Q: What does r2SCAN+rVV10 give for the etch step (*O)SiCl3 + HCl(g) → *OH + SiCl4(g) (HCl breaking the last Si-O back bond; once the site has reacted with 2 HCl) on single-silanol-terminated (101) surface of α-cristobalite SiO₂ with a hydroxyl density of 4.9 nm⁻² (1.63 nm² cell)?
A: The new O-H bond length in the product is 0.97 Å.